DFT results

HSE06 hybrid DFT run on trigonal Au5CuSn6(10-10) in P-31m, slab thickness = 6.4 Å finished: computed band gap = 0.0 eV